First-principles data

Hf2ZrSe5S (Cm) by HSE06 (remark: doubtful: it includes the strain energy of another functional's geometry) -> mixing energy relative to Hf$_{2}$ZrS$_{6}$ and Hf$_{2}$ZrSe$_{6}$ in the Cm structure 1.081 meV atom⁻¹